With r2SCAN, we obtain for orthorhombic Ba3Zn4Sn4 [Immm, No. 71] a total DOS at the Fermi energy calculated with SOC of 0.24 per eV per atom.
With r2SCAN, we obtain for tetragonal Ag2AuF [P4/mmm, No. 123] a total DOS at the Fermi energy calculated with SOC of 0.14 per eV per atom.
With r2SCAN, we obtain for monoclinic TlNiMnSe3 [P2_1/m, No. 11] a total DOS at the Fermi energy calculated with SOC of 0.45 per eV per atom.
Calculations on TaCo2Ni [P4/mmm] with r2SCAN yield a total DOS at the Fermi energy calculated with SOC of 0.26 per eV per atom and an E_coh (SOC) of 5.51 eV per atom.